Computed values

compound & space group & system & experimental value & functional & remark & result \\
\hline
ordered Hf0.5Ti0.5O2(100) & C2/m, #12 & 10.1 Å thin film & - & PET-MAD-S 1.6 (machine-learned potential) & - & surface energy 1.15 J m⁻² \\
SnGeS2Se2 & Cm, #8 & two-dimensional crystal, 1-layer & - & PBE+D3(BJ) & - & energy of cleavage 0.36 J m⁻² \\
PbGeO3 & C2/m, #12 & - & - & r2SCAN+rVV10 & doubtful: it includes the strain energy of another functional's geometry & ΔEf -1.57 eV/atom \\
GeSb2Se2Te2 & - & P substituting for Te (site 1 of 2) in a sheet, 1 in 8 & - & rVV10 & doubtful & net spin magnetic moment per cell 0.098 Bohr magnetons; maximum site-projected spin moment 0.010 Bohr magnetons \\
low quartz (SiO2) & - & - & band gap 9.0 eV (quartz, approximate) & B3LYP & - & calculated widest DOS gap near the Fermi level EF 7.778 eV; calculated electronic gap between occupied and empty levels 7.778 eV \\
CdZn5TeS2Se3 & Cm, #8 & - & - & PBE+D3 & doubtful: it includes the strain energy of another functional's geometry & ΔEf -0.66 eV/atom \\
B2 AgY(110) & - & 15.2 Å thin film & - & WC & - & mean density of states in a window of roughly ±0.2 eV centred on EF 0.816 states/eV per atom \\
BaSr2Hf3O9 & P4/mmm, #123 & neutral missing strontium atom, 30-atom cell, μi = μi(pure element) & - & PBEsol & - & ΔEf 8.62 eV \\
alpha-Sn(111) & - & hydrogen-terminated film, 15.1 Å thick & - & PBEsol & - & z_max − z_min of the non-H nuclei in the slab 12.13 Å; closest contact distance among atoms other than hydrogen 2.815 Å \\
rutile GeO2(100) & - & 15.6 Å thin film & - & MACE-MPA-0 (machine-learned potential) & - & surface energy 0.89 J m⁻² \\
KAuF4 & I4/mcm, #140 & neutral fluorine self-interstitial, supercell size: 24 atoms & - & HSE06@PBE & - & calculated electronic gap between occupied and empty levels 2.293 eV; net spin magnetic moment per cell 1 Bohr magnetons; maximum site-projected spin moment 0.370 Bohr magnetons \\
C15 ScNi2 & - & neutral nickel on the scandium site, supercell size: 24 atoms & - & PBEsol & - & average outward displacement of the defect's nearest neighbors -0.055 Å; largest displacement of a host atom 0.249 Å \\
beta-InGaO3(100) & - & 12.9 Å thin film & - & MACE-MPA-0 (machine-learned potential) & - & surface energy 0.40 J m⁻² \\
Na2CdCl4 & Pbam & neutral Na vacancy, 28-atom cell & - & PBEsol & - & average outward displacement of the defect's nearest neighbors 0.083 Å; largest displacement of a host atom 0.294 Å \\
GaAl3N4 & P-43m & neutral H interstitial, 32-atom cell, from the pure elements & - & PET-OMat-S (machine-learned potential) & - & ΔEf 1.66 eV \\
ordered Sn0.625Si0.25Ge0.125 & I-42m, #121 & - & - & PET-MAD-S 1.6 (machine-learned potential) & - & ΔEf 0.11 eV/atom \\
ScInO3(0001) & R-3, #148 & 19.4 Å thin film & - & PBEsol & - & ionisation energy 6.13 eV \\
TiTaNb2C4 & P4mm, #99 & - & - & r2SCAN & - & mean density of states in a window of roughly ±0.4 eV centred on EF 0.320 states/eV per atom \\
ordered Sn0.5Ge0.5Te(010) & Cm, #8 & 6.5 Å thin film & - & PET-OMat-S (machine-learned potential) & - & surface energy 0.33 J m⁻² \\
ZrO2 & P42/nmc & - & - & PBE & doubtful & harmonic mean of the directional hole effective masses 1.450 m₀ \\
pyrite-type PdAs2 & - & - & - & r2SCAN & - & mean density of states in a window of roughly ±0.4 eV centred on EF 0.206 states/eV per atom \\
CuZnCl4 & P-4m2, #115 & - & - & PBE+D3(BJ) & doubtful & mean density of states in a window of roughly ±0.4 eV centred on EF 0.527 states/eV per atom; spin polarisation near the Fermi level -43.41 % \\
ordered Hf0.875Zr0.125C & P4/mmm, #123 & sulfur atom occupying a carbon lattice site (site 1 of 4), x_S = 12.5% & - & PBE & - & lattice parameter a 4.735 Å; c 9.426 Å; doped-site bond distance d_avg, averaged over the 6 nearest neighbours 2.418 Å; per-atom volume change ΔV/V0 4.779 % \\
ordered Mg0.2Zn0.8O(100) & C2/m, #12 & 13.0 Å thin film & - & PBEsol & - & surface energy 2.03 J m⁻² \\